Simulation summary

DFT (LDA) run on Zr4Se3Te5 (Pm, No. 6), ultrathin sheet, 2L finished: DOS within ~0.2 eV of EF = 0.224 states/eV per atom
DFT-PBEsol run on La2VPt3Si4 (P-4m2) finished: DOS within ~0.4 eV of EF = 0.573 states/eV per atom, spin polarization near the Fermi level = 15.73 %, highest spin moment of any atom = 1.050 μ_B
DFT-r2SCAN run on Sr2MgRh4Ge3 (P-4m2, No. 115), neutral Ge on the Rh site (site 2 of 3), 30-atom supercell finished: DOS within ~0.4 eV of EF = 0.438 states/eV per atom
DFT-PBEsol run on YSc4Hf (Amm2), (110) surface, 8.3 Å film finished: DOS within ~0.2 eV of EF = 1.913 states/eV per atom
DFT-r2SCAN run on MoNi14Ga (P4/mmm, No. 123), Cu at the Ni position (site 1 of 5), 1 out of 28 finished: DOS within ~0.4 eV of EF = 0.958 states/eV per atom, spin polarization near the Fermi level = -53.48 %, net μ_spin per cell = 11.06 μ_B, highest spin moment of any atom = 0.965 μ_B
DFT-r2SCAN run on Hf4VC5 (R-3m, No. 166), neutral Hf vacancy (site 2 of 2), 30-atom supercell finished: DOS within ~0.4 eV of EF = 0.248 states/eV per atom
DFT-r2SCAN run on Mg3Zn4S7 (Cm, No. 8), neutral S vacancy (site 7 of 7), vs. pure elements, 42 atoms/cell finished: E_form = 4.31 eV
vdW-DF run on ScHfCuGa (F-43m), (110) surface, 9.2 Å film finished: work function Φ = 3.63 eV
DFT-HSE06 run on AlSnS2 (R-3m), neutral Al vacancy, 28-atom cell (remark: doubtful: the average over energy may be far from the value at the Fermi level itself, and can even change the other way) finished: DOS within ~0.4 eV of EF = 0.050 states/eV per atom
r²SCAN+SOC run on Y8CTe3S3 (R-3m, No. 166), neutral H interstitial defect, vs. pure elements, 30 atoms/cell (remark: doubtful: it includes the strain energy of another functional's geometry) finished: E_form = -0.70 eV
DFT (LDA) run on MgCd3SeTe3 (P3m1), (11-20) surface, 6.8 Å film (remark: doubtful: it includes the strain energy of another functional's geometry) finished: surface energy = 0.39 J/m2
GW (G0W0@PBEsol) run on MgZnSeTe (R3m, No. 160), neutral Te vacancy, 28-atom supercell finished: calculated maximum gap around the Fermi energy = 1.476 eV, calculated gap between the highest occupied and lowest unoccupied levels = 1.476 eV